Formula	Symmetry	System	Method	Remark	Calculated band gap [eV]	measured
monoclinic AlIn4N5	Cm	-	r2SCAN	-	0.4	-
tetragonal Rh6Mn4InLi	I4/mmm	-	PBEsol+DMFT	-	0.0	-
cubic HfS2	Fd-3m	(001) face, 12.8 Å film	HSE06	-	1.5	bulk HfS2 (C6): band gap 1.96 eV (indirect)
Mn2GeO4	-	thin film exposing the (010) face, about 14 Å thick	PBEsol+DMFT	not the ground state	2.4	-